Simulation summary

LaV₂Ag [No. 51] by the learned potential PET-OMATPES, at its own relaxed structure and not DFT's => MLIP-relaxed volume 20.99 Å3/atom, MLIP formation energy (MLIP-relaxed structures) -0.093 eV per atom, energy relative to competing phases from a machine-learning potential at its own optimized geometries 46 meV/atom